| compound | space group | case | theory | remark | result |
|---|---|---|---|---|---|
| cubic Pd7Fe | Fm-3m | neutral palladium monovacancy (V_{Pd}) (next to 2 Fe and 10 Pd), 32-atom cell | N12 | - | DOS within ~0.4 eV of EF 1.343 states/eV per atom; spin polarization near the Fermi level -34.16 %; total magnetization of the cell 20.91 Bohr magnetons; largest on-site spin moment 3.197 Bohr magnetons |
| orthorhombic Ni8CoFe3 | Cmmm | - | r2SCAN meta-GGA | - | DOS within ~0.4 eV of EF 0.520 states/eV per atom; spin polarization near the Fermi level -47.80 %; largest on-site spin moment 3.150 Bohr magnetons |
| tetragonal RhWV2 | P4/mmm | - | r2SCAN+rVV10 | - | DOS within ~0.4 eV of EF 1.024 states/eV per atom |
| hexagonal Zn6La2Ge3 | P-62m | gallium substitutional on zinc (Ga_{Zn}) (7-fold site), 1 in 18 | BEEF-vdW | - | DOS within ~0.4 eV of EF 0.265 states/eV per atom |
| tetragonal Ni2ZnSe4 | I41/amd | neutral zinc monovacancy (V_{Zn}), 28-atom cell | HISS | - | DOS within ~0.4 eV of EF 0.464 states/eV per atom |
| orthorhombic Sn3Ge2Si | Pmm2 | - | DFT-LDA | - | DOS within ~0.4 eV of EF 0.110 states/eV per atom |
| tetragonal Sr4SbP2 | I-42d | neutral antimony-on-phosphorus antisite defect (Sb_{P}), 28-atom cell | DFT (PBEsol) | - | DOS within ~0.4 eV of EF 0.711 states/eV per atom |
| PtPd2Al | Fmmm | neutral Al-on-Pd antisite (12-fold site), 32-atom cell | HSE06 hybrid DFT | - | DOS within ~0.4 eV of EF 0.316 states/eV per atom |
| triclinic La6As2P3S | P-1 | - | HSE06 hybrid DFT | - | DOS within ~0.4 eV of EF 0.172 states/eV per atom |
| monoclinic PtSSe | Pm | - | rVV10 | - | DOS within ~0.4 eV of EF 0.203 states/eV per atom |
| orthorhombic AlGaCuHf | Pmmm | - | DFT-LDA | - | DOS within ~0.4 eV of EF 0.361 states/eV per atom |
| hexagonal Sn4Rh6La | P-6m2 | lead substitutional on tin (Pb_{Sn}) (9-fold site), 1 in 12 | MS-B86bl | - | DOS within ~0.4 eV of EF 0.495 states/eV per atom |
| Nb12MoAl3 | Pmmm | - | DFT (PBEsol) | - | DOS within ~0.4 eV of EF 0.992 states/eV per atom |
| Ta2SiGe3 | Amm2 | - | HSE06 hybrid DFT | - | DOS within ~0.4 eV of EF 0.236 states/eV per atom; highest phonon frequency at q = 0 for the cell used in the calculation 302.2 cm⁻¹; enthalpy of mixing ΔH_mix from the I4/mmm end members TaGe2 and TaSi2 13.93 meV/atom |
| NbSn2S6 | C2/m | - | r2SCAN+D3(BJ)-ATM | - | DOS within ~0.4 eV of EF 0.256 states/eV per atom |
| hexagonal InTi2N | P63/mmc | - | SOGGA11 | - | DOS within ~0.4 eV of EF 0.599 states/eV per atom |
| tetragonal SnAgAu2 | P4/mmm | - | r2SCAN meta-GGA | - | DOS within ~0.4 eV of EF 0.288 states/eV per atom |
| cubic potassium copper fluoride | - | - | rev-vdW-DF2 | - | DOS within ~0.4 eV of EF 0.333 states/eV per atom |
| La4AlSbSeS | P-1 | - | DFT (PBEsol) | - | DOS within ~0.4 eV of EF 0.613 states/eV per atom; enthalpy of mixing ΔH_mix from the P2/m end members La4AlSbSe2 and La4AlSbS2 4.751 meV/atom |
| orthorhombic CuZrGe | Pnma | hafnium substitutional on zirconium (Hf_{Zr}), 1 in 8 | r2SCAN+SOC | - | DOS within ~0.4 eV of EF 0.404 states/eV per atom |
| trigonal CdSb2 | P-3m1 | lead substitutional on antimony (Pb_{Sb}), 1 in 18 | DFT-LDA | - | DOS within ~0.4 eV of EF 0.424 states/eV per atom |
| Au7CuSn8 | P-3m1 | neutral Au vacancy (site 2 of 4), 48-atom cell | SG4 | - | DOS within ~0.4 eV of EF 0.366 states/eV per atom |
| Ba4BiTeO | Cmcm | neutral Te vacancy, 28-atom cell | DFT (PBEsol) | doubtful: it relaxed to a cell whose proportions differ from the given one's by over 8% | DOS within ~0.4 eV of EF 0.723 states/eV per atom |
| tetragonal PdLiH | P4/mmm | - | SCAN | - | DOS within ~0.4 eV of EF 0.131 states/eV per atom |
| orthorhombic In2IrSr | Cmcm | - | HISS | - | DOS within ~0.4 eV of EF 0.390 states/eV per atom |
| B2 TlLa | - | - | r2SCAN+SOC | - | DOS within ~0.4 eV of EF 0.801 states/eV per atom |
| trigonal Cr2NbBa3O9 | P-3m1 | neutral barium monovacancy (V_{Ba}) (site 2 of 2), 30-atom cell | rMS-RPBEl | - | DOS within ~0.4 eV of EF 0.336 states/eV per atom; spin polarization near the Fermi level -18.20 %; total magnetization of the cell 0.688 Bohr magnetons; largest on-site spin moment 2.692 Bohr magnetons |
| trigonal Al3Ga3N5Sb | P3m1 | oxygen substitutional on nitrogen (O_{N}) (site 1 of 5), 5% O | HSE06 hybrid DFT | - | DOS within ~0.4 eV of EF 0.069 states/eV per atom |
| hexagonal Rh3HfGe2 | P63/mmc | niobium substitutional on hafnium (Nb_{Hf}), 1 in 6 | DFT (PBEsol) | - | DOS within ~0.4 eV of EF 0.365 states/eV per atom |
| cubic Cr2Ti | Fd-3m | - | DFT-LDA | - | DOS within ~0.4 eV of EF 0.710 states/eV per atom |
| Ta2WVS8 | P3m1 | neutral Ta vacancy (site 2 of 2), 36-atom cell | r2SCAN+D3(BJ) | - | DOS within ~0.4 eV of EF 0.292 states/eV per atom; spin polarization near the Fermi level -12.67 %; largest on-site spin moment 1.009 Bohr magnetons |
| hexagonal Ni6TaHf | P-6m2 | aluminum substitutional on nickel (Al_{Ni}) (site 1 of 2), 1 in 18 | HISS | - | DOS within ~0.4 eV of EF 0.284 states/eV per atom |